Calculated properties

Within HSE06 on r²SCAN geometries, an O atom (bonded to 3 Ga; 2.78 Å from the defect) at interstitial H (charge -1; as a hydroxyl; nearest metals Ga at 2.4 Å, Ga at 2.4 Å, Zn at 2.6 Å, Zn at 3.1 Å and Zn at 3.1 Å) in amorphous InGaZnO4 (remark: such values missed their lab check; a learned potential made the glass; metals trap two of the electrons, and in HSE06 such forms are almost never as stable as charge +1; includes a lasting rearrangement of the glass) is found to have a quadrupole coupling C_Q of ¹⁷O of 6.39 MHz.